Computed values

Task: estimate the rev-vdW-DF2 result for Al(CH3)2Cl adsorbed on Al-terminated γ-TiAl(110) precovered with 6.6 I per nm² (1.37 nm² cell) (remark: this method missed its lab check on clean surfaces; the surface itself rearranges; the layer rearranges into a higher form than its reference, and a lower one may exist; an adsorbed state may be short-lived; may include a further rebuilding of the surface; it binds differently on the clean surface).
Answer: change in E_ads with respect to the pristine surface (positive = less strongly bound) 0.43 eV